DFT results

With r2SCAN+rVV10, we obtain for ZnScInSe₄ (C2/c) a formation energy of -1.18 eV/atom.